First-principles data

Compound  Symmetry  Method  Width of the hyperbolic frequency range [eV]  Average imaginary part of the interband relative permittivity (800–2500 nm)
AgPdSe₃  C2/m  DFT (r2SCAN)  0.12  23